Simulation summary

DFT-r2SCAN gives BaPd$_2$Bi$_2$ in P4/nmm an rms Fermi velocity of 5.15 10⁵ m/s and an ω$_p$,mid/ω$_p$,min of 2.6.
DFT-r2SCAN gives ZrNiSi in Pnma an rms Fermi velocity of 2.44 10⁵ m/s.
DFT-r2SCAN predicts that LuFeB$_2$ in Pnma has an rms Fermi velocity of 1.25 10⁵ m/s.
DFT-r2SCAN gives Cs2Cd6As5 in I4/mmm an rms Fermi velocity of 2.90 10⁵ m/s and an ω$_p$,mid/ω$_p$,min of 5.2.